PBEsol on HSE06 geometries run on zincblende BN, nickel on the boron site, charge +1, spin 1, about Cs symmetry, nucleus: B with 4 N at 1.55 to 1.56 Å, 2.63 Å from the atom with the most spin, mean of 3 alike finished: isotropic component of the boron-11 hyperfine interaction = 1.22 MHz, dipolar hyperfine coupling T of ¹¹B (A∥ = a_iso + 2T) = 0.95 MHz, ¹¹B quadrupolar coupling constant CQ = 0.38 MHz, site spin magnetisation (Voronoi-cell integration) = 0.005 electrons